Simulation summary

Compound	Symmetry	Method	Bulk modulus K [GPa]
HfLi8O6	No. 185	r2SCAN	75
SeS3	No. 4	r2SCAN+rVV10	12